A Si atom (bonded to 4 O at 1.58 to 1.80 Å; 2.7 Å from the defect's centre; 3.8 Å into the amorphous SiO2 from the interface) at an O vacancy (charge +2; 1.8 Å into the amorphous SiO2 from the interface) in a stack of amorphous SiO2 on monolayer MoS2 was studied in HSE06 on HSE06+D3(BJ) geometries (remark: one small model of the interface; includes a wider rearrangement of the stack), where its intrinsic-atomic-orbital (IAO) charge of Si (ground state) equals 1.83 e.
A Si atom (bonded to 1 N at 1.72 Å and 2 Si at 2.29 to 2.31 Å; 1.7 Å from the defect's centre; 1.0 Å into the Si0.75Ge0.25 from the interface) at an N dangling bond (backed by two Si) (charge 0; spin moment 1 μB; 0.2 Å into the Si0.75Ge0.25 from the interface) in a stack of nitrided SiO2 on Si0.75Ge0.25(110) strained to Si was studied in hybrid DFT (HSE06) (remark: one small model of the interface; the defect has rebonded away from its first site), where its intrinsic-atomic-orbital (IAO) charge of Si (ground state) equals 0.36 e.
A Si atom (bonded to 3 Si at 2.33 to 2.38 Å; 0.0 Å from the defect's centre; 0.9 Å into the Si from the interface) at a Si dangling bond (backed by three Si) (charge 0; spin moment 1 μB; 0.9 Å into the Si from the interface) in a stack of SiO2-covered Si(001) strained by 1.5% in biaxial compression was studied in hybrid DFT (HSE06) (remark: one small model of the interface), where its intrinsic-atomic-orbital (IAO) charge of Si (ground state) equals -0.01 e.
Within hybrid DFT (HSE06), a Si atom (bonded to 4 O at 1.59 to 1.67 Å; 2.2 Å from the defect's centre; 1.0 Å into the amorphous SiO2 from the interface) at interstitial H (charge +1; 0.1 Å into the amorphous SiO2 from the interface) in a stack of amorphous HfO2 on amorphous SiO2 (remark: one small model of the interface) is found to have an intrinsic-atomic-orbital (IAO) charge of Si (ground state) of 1.78 e.